Computed values

According to optB88-vdW//r2SCAN+rVV10, the reaction [C2H5S2]* + MoO2Cl2 → Cl* + [C2H5S2]MoO2Cl at a full inhibitor layer of 1,2-ethanedithiol (bound by ethanedithiol + OH* → C2H5S2* + H2O; 2.7 per nm²) on a-Al2O3 with a surface OH coverage of 7.2 per nm² (1.11 nm² periodic slab model) (remark: not checked against measurements; one patch of a glass that a learned potential made; the separated products may be too high; the slab has a lower form) has a ΔE, separated reactants → separated products of 0.02 eV. At the r2SCAN+rVV10//rev-vdW-DF2 level, the reaction cyclo[CCHCHCHCH]* → CHCHCHCCH* on Al-terminated RuAl(100) (remark: not checked against measurements) shows a ΔE_rxn (species adsorbed separately) of 0.73 eV. At the HSE06-D3(BJ)//r2SCAN+rVV10 with a CCSD(T) cluster correction level, the reaction GeH3* + H* → GeH2* + H2(g) (elimination from an adsorbed fragment; the group's H leaves with the other site's H, and its Ge atom bonds to that site) at two neighbouring rebonded atoms at a step's foot (Si-GeH3 and Si-H) on otherwise H-passivated Si(001)-2×1 surface with rebonded SB steps (4.73 nm² simulation cell) (remark: not checked against measurements) shows a reaction energy including product desorption of 1.18 eV, a reaction energy, final state = products on the surface before desorption of 1.11 eV and a desorption energy of the gaseous product of 0.07 eV. At the r2SCAN+rVV10//rev-vdW-DF2 level, the reaction SiH3Cl* → SiH3* + Cl* on Si-terminated ZrSi2(021) (axes c < a < b) (remark: not checked against measurements) shows a ΔE_rxn (species adsorbed separately) of -1.72 eV.